compound & symmetry & case & theory & remark & result \\
\hline
U2N2Te & I4/mmm, #139 & (101) surface, 7.3 Å thin film & r2SCAN meta-GGA & doubtful: it includes the strain energy of another functional's geometry & surface energy per unit area 1.09 J m⁻² \\
Ag8In3 & C2/m & (100) surface, 4.5 Å film & DFT-LDA & - & WF 4.26 eV \\
Ta3C2 & R-3c, #167 & (10-11) surface, 6.7 Å thin film & MS-B86bl & doubtful: it includes the strain energy of another functional's geometry & surface energy per unit area 3.35 J m⁻² \\
Ag2HPO4 & P3112 & Pb substituting for Ag (5-fold site), 1 in 6 & r2SCAN meta-GGA & - & length of lattice vector a 6.544 Å; lattice constant c 8.325 Å; average bond length at the dopant site (2 nearest neighbors) 2.372 Å; relative change in volume per atom 3.765 % \\
NaRb5O2Te & P4/mmm, #123 & Te-site As (AsTe), 1/4 substitution & r2SCAN+D3(BJ) & - & total magnetization of the cell 1 μB; largest on-site spin moment 0.740 μB \\
Rh5V & Cmmm, #65 & (010) surface, 5.6 Å thin film & SevenNet-l3i5 (machine-learned potential) & - & surface energy per unit area 1.91 J m⁻² \\
Cu2Ca2Sr & P4/mbm, #127 & Sr-site Y (YSr), 1/6 substitution & HSE06 hybrid DFT & doubtful: it includes the strain energy of another functional's geometry & substitutional energy -0.18 eV \\
RhLiRbF6 & P312, #149 & (11-20) surface, 7.9 Å thin film & HSE06 hybrid DFT & - & valence band maximum below the vacuum level 7.73 eV \\
CdKAs & P4/nmm, #129 & (100) surface, 6.8 Å thin film & HSE06 hybrid DFT & - & calculated Eg (direct) 0.807 eV \\
NbTi4HfN6 & Pm, #6 & Ti-site Sn (SnTi) (site 4 of 4), 1/8 substitution & DFT (PBEsol) & - & electronic density of states near the Fermi level (within about 0.4 eV) 0.397 states/eV per atom \\
HfNi4Al3 & P4/mmm & Pb substituting for Al (site 3 of 3), 1 in 12 & HSE12s & - & electronic density of states near the Fermi level (within about 0.4 eV) 0.369 states/eV per atom \\
FeTaNbS6 & P1 & - & PET-OMat-S+D3(BJ) (machine-learned potential) & - & volume per atom 17.4 Å³ per atom \\
Zn2RhTi3 & P4mm, #99 & (110) surface, 4.4 Å thin film & HSE06 hybrid DFT & - & WF 4.34 eV \\
UCuAs2 & P4/nmm & Ni substituting for Cu, 1 in 8 & r2SCAN meta-GGA & - & electronic density of states near the Fermi level (within about 0.4 eV) 0.684 states/eV per atom; spin polarization near the Fermi level 73.53 %; total magnetization of the cell 18.41 μB; largest on-site spin moment 2.243 μB \\
Mo3TaC2N2 & P-6m2, #187 & C-site Cl (ClC), 1/8 substitution & DFT (PBEsol) & - & substitutional energy 1.98 eV \\
MoTa2N3 & Pmc2_1, #26 & - & WC & - & electronic density of states near the Fermi level (within about 0.4 eV) 0.416 states/eV per atom \\